Task: estimate the r2SCAN result for the (010) face of KHg2AlTe4 (C222_1) (remark: may be polar).
Answer: surface energy 0.52 J/m²

Q: What does HSE06 give for VN (P63mc)?
A: The computed band gap is 0.00 eV.
In experiments on VN (NaCl type, Fm-3m), the band gap is 0 eV (a metal, no gap).

Q: What does HSE06 give for Cu2Be3Te4 (P-4m2)?
A: The computed band gap is 1.59 eV.

Q: What does r2SCAN give for TcAlSi (P4/nmm)?
A: The formation energy is -0.68 eV per atom.

Q: What does DD-r2SCANH with spin-orbit coupling give for ScTeI (Pmmn)?
A: The excess of the least direct gap over the band gap by DD-r2SCANH is 0.03 eV.

Task: estimate the r2SCAN result for the (01-15) surface of La2YMg2 (R-3m).
Answer: work function 3.14 eV

Q: What does LDA give for Sc6Mg2Zn (I4/mmm)?
A: The volume is 21.2 Å³ per atom.

Q: What does r2SCAN give for K2HfO3 (Cmc2_1)?
A: The formation energy is -2.72 eV per atom.

Q: What does r2SCAN give for LuScSbTe (Pmma)?
A: The shear modulus is 42 GPa and the Young's modulus is 105 GPa.

Q: What does G₀W₀@r2SCAN give for HfZrO4 (Pmma) (start: r²SCAN, carriers: holes)?
A: The hole mass by G0W0, in the lightest direction is 1.83 mₑ and the hole mass by G0W0, in the heaviest direction is 2.37 mₑ.

Task: estimate the Boltzmann equation in r2SCAN, with Y's mass set to 138.9 result for La2YGa2Al3O12 (I41/acd) (temperature: 300, mass of: Y, mass: 138.9).
Answer: mean lattice thermal conductivity at 300 K by the Boltzmann equation in r2SCAN, with one element's mass changed 6.48 W/(m K), lattice thermal conductivity in its best direction at 300 K by the Boltzmann equation in r2SCAN, with one element's mass changed 7.20 W/(m K), lattice thermal conductivity in its worst direction at 300 K by the Boltzmann equation in r2SCAN, with one element's mass changed 6.11 W/(m K), ratio of the best direction's lattice thermal conductivity to the worst's at 300 K by the Boltzmann equation in r2SCAN, with one element's mass changed 1.18, mean lattice thermal conductivity with one isotope of each element at 300 K by the Boltzmann equation in r2SCAN, with one element's mass changed 6.48 W/(m K) and mean width of the phonons, as a share of their frequency, at 300 K by the Boltzmann equation in r2SCAN, with one element's mass changed 1.57 %

Task: estimate the HSE06 result for ordered W0.25Mo0.75Se2 (P-6m2).
Answer: computed band gap 1.38 eV

Q: What does r2SCAN give for Sc2Zr6TiC9 (P-31m)?
A: The density is 5.77 g/cm³, the energy above competing phases is 74 meV/atom, the cohesive energy is 7.25 eV/atom and the states at Fermi level is 0.31 per eV per atom.

Q: What does perturbation theory (r2SCAN) give for AgZnAuSiTe4 (I-4) (temperature: 300, bands: hse06, carriers: electrons, doping: 19)?
A: The electronic permittivity, as AMSET was given it is 11.1.

Q: What does r2SCAN give for CsScBr4 (P21/c) (temperature: 300)?
A: The lattice thermal conductivity in its best direction at 300 K by the Boltzmann equation in r2SCAN is 0.44 W/(m K), the mean lattice thermal conductivity with one isotope of each element at 300 K by the Boltzmann equation in r2SCAN is 0.28 W/(m K), the share of the heat-carrying phonons' scattering that is by four-phonon collisions at 300 K by the Boltzmann equation in r2SCAN is 21.3 %, the free path beyond which half of the heat is carried at 300 K by the Boltzmann equation in r2SCAN is 2.4 nm, the lattice thermal conductivity along a at 300 K by the Boltzmann equation in r2SCAN is 0.21 W/(m K) and the lattice thermal conductivity along b at 300 K by the Boltzmann equation in r2SCAN is 0.44 W/(m K).

Q: What does HSE06 give for CuAsSe (Pnma)?
A: The formation energy is -0.21 eV per atom.

Q: What does r2SCAN, quasi-harmonic to first order give for Ni3Sb (Pm-3m)?
A: The mean linear thermal expansion at 300 K by r2SCAN is 14.1 10⁻⁶/K, the mean linear thermal expansion from 300 to 1000 K by r2SCAN is 14.9 10⁻⁶/K, the mean Grüneisen parameter at 300 K by r2SCAN is 2.41 and the thermal pressure coefficient at 300 K by r2SCAN is 7.64 MPa/K.

Q: What does Boltzmann equation in PET-MAD, on a structure that the potential relaxed and DFT didn't give for ordered CsW1.5Mo1.5Se3 (P-6) (temperature: 300)?
A: The mean lattice thermal conductivity at 300 K by the Boltzmann equation in a learned potential is 1.87 W/(m K), the lattice thermal conductivity in its best direction at 300 K by the Boltzmann equation in a learned potential is 4.71 W/(m K), the lattice thermal conductivity in its worst direction at 300 K by the Boltzmann equation in a learned potential is 0.45 W/(m K), the ratio of the best direction's lattice thermal conductivity to the worst's at 300 K by the Boltzmann equation in a learned potential is 10.39, the mean lattice thermal conductivity with one isotope of each element at 300 K by the Boltzmann equation in a learned potential is 1.92 W/(m K) and the mean width of the phonons, as a share of their frequency, at 300 K by the Boltzmann equation in a learned potential is 1.83 %.

Task: estimate the HSE06 with independent particles result for MnAl3Sb3Se (R3m).
Answer: electronic permittivity by independent particles on HSE06's bands 8.32 and absorption coefficient at 248 nm on HSE06's bands 133.78 per μm

Task: estimate the r2SCAN result for TaO2 (I41/amd).
Answer: formation energy -2.78 eV per atom

Q: What does r2SCAN, from the optical spectrum give for CaMgSi4 (Immm)?
A: The plasma energy of the free electrons is 5.66 eV.

Q: What does r2SCAN give for Cs6TlGaSb4 (P2_1/m) (temperature: 300)?
A: The lattice thermal conductivity in its best direction at 300 K by the Boltzmann equation in r2SCAN is 0.21 W/(m K), the mean lattice thermal conductivity with one isotope of each element at 300 K by the Boltzmann equation in r2SCAN is 0.18 W/(m K), the share of the heat-carrying phonons' scattering that is by four-phonon collisions at 300 K by the Boltzmann equation in r2SCAN is 17.0 %, the free path beyond which half of the heat is carried at 300 K by the Boltzmann equation in r2SCAN is 7.3 nm, the lattice thermal conductivity along a at 300 K by the Boltzmann equation in r2SCAN is 0.18 W/(m K) and the lattice thermal conductivity along b at 300 K by the Boltzmann equation in r2SCAN is 0.21 W/(m K).

Q: What does r2SCAN give for Ir2ZnSn2 (Pcca) (non-spin-polarized)?
A: The density is 12.70 g/cm³, the cohesive energy is 4.62 eV/atom and the states at Fermi level is 0.352 per eV per atom.

Q: What does G₀W₀@r2SCAN (with r2SCAN's spin-orbit coupling added) give for Zn4InPTe4 (R3m)?
A: The computed least direct gap by G0W0 with spin-orbit coupling is 1.43 eV and the computed excess of the least direct gap over the band gap by G0W0 with spin-orbit coupling is 0.00 eV.